With HSE06, we obtain for KMn$_{4}$O$_{8}$ (space group C2/m) a formation energy of -1.76 eV/atom. With r2SCAN, we obtain for monazite-type CaSeO4 (space group P21/c) a magnetic moment of 0.00 μB/atom. With r2SCAN, we obtain for Li$_{3}$MgTaO$_{5}$ (space group P$\bar{1}$) a volume of 9.2 Å³/atom. With PBE, we obtain for Zr3Cu4Si4 (space group Immm) a bulk modulus of 147 GPa.